First-principles data

Task: estimate the PET-MAD-S 1.6 (machine-learned potential) result for triclinic Zn₂HgCd₃Te₆ (space group P1).
Answer: shear modulus (Hill average) 16.40 GPa, Young's modulus (Hill average) 43.42 GPa, highest zone-centre vibration of the computed cell 173.7 cm⁻¹, energy of mixing from Cd2ZnTe3 and Hg2ZnTe3 in the Cc structure 0.626 meV/atom, Poisson's ratio (Hill average) 0.324 and longitudinal speed of sound in a polycrystal 3.227 km/s

Task: estimate the GFN1-xTB (tight binding) result for monoclinic Al₃Ga₃As₅P (space group Cm).
Answer: shear modulus (Hill average) 30.40 GPa, Young's modulus (Hill average) 78.57 GPa, highest zone-centre vibration of the computed cell 380.2 cm⁻¹, energy of mixing from GaAlAs2 and GaAlP2 in the P1 structure -12.23 meV/atom, Poisson's ratio (Hill average) 0.292 and Vickers hardness (empirical estimate) 4.590 GPa

Q: What does GGA-PBEsol give for orthorhombic Mo₂WSi₆ (space group C222) (remark: doubtful)?
A: The shear modulus (Hill average) is 159.0 GPa, the Young's modulus (Hill average) is 386.4 GPa, the Poisson's ratio (Hill average) is 0.215, the longitudinal speed of sound in a polycrystal is 7.608 km/s, the transverse speed of sound in a polycrystal is 4.584 km/s and the elastic Debye temperature is 637.4 K.

Task: estimate the PET-OMAD-S (machine-learned potential) result for GeSi9 (space group R3m).
Answer: shear modulus (Hill average) 49.52 GPa, Young's modulus (Hill average) 124.5 GPa, elastic constant C11 158.8 GPa, elastic constant C12 53.23 GPa, elastic constant C13 44.57 GPa and elastic constant C33 167.6 GPa

Task: estimate the PET-MAD-S 1.6 (machine-learned potential) result for In2AlGaAs3Sb (space group Pm).
Answer: shear modulus (Hill average) 29.36 GPa, Young's modulus (Hill average) 75.09 GPa, highest zone-centre vibration of the computed cell 328.7 cm⁻¹, energy of mixing from In2Ga2As3Sb and In2Al2As3Sb in the Pm structure -3.600 meV/atom, Poisson's ratio (Hill average) 0.279 and Vickers hardness (empirical estimate) 4.433 GPa

Q: What does SevenNet-l3i5 (machine-learned potential) give for orthorhombic Co₂MoTi₂Si₃ (space group Cmcm)?
A: The shear modulus (Hill average) is 73.51 GPa, the Young's modulus (Hill average) is 196.1 GPa, the highest zone-centre vibration of the computed cell is 492.0 cm⁻¹ and the energy of mixing from Ti3Co2Si3 and Mo3Co2Si3 in the Cmcm structure is -59.71 meV/atom.

Q: What does MACE-MPA-0 (machine-learned potential) give for trigonal Zr₆CO (space group P312)?
A: The shear modulus (Hill average) is 49.47 GPa, the Young's modulus (Hill average) is 131.1 GPa, the highest zone-centre vibration of the computed cell is 457.4 cm⁻¹, the energy of mixing from Zr3O and Zr3C in the P6322 structure is 0.821 meV/atom, the Poisson's ratio (Hill average) is 0.325 and the longitudinal speed of sound in a polycrystal is 5.457 km/s.

Task: estimate the GGA-PBEsol result for monoclinic GeSi₃ (space group Cm).
Answer: shear modulus (Hill average) 59.39 GPa, Young's modulus (Hill average) 145.3 GPa, Poisson's ratio (Hill average) 0.224, longitudinal speed of sound in a polycrystal 7.270 km/s, transverse speed of sound in a polycrystal 4.338 km/s and elastic Debye temperature 521.1 K